Simulation summary

With CCSD(T)//ωB97X-D3(BJ), we obtain for the gas-phase atomization of YBr to Y + Br (remark: not checked against measurements; includes a large, rough spin-orbit shift; an atom's spin-orbit lowering may be too small) a bond dissociation energy (BDE) at 0 K of 4.58 eV.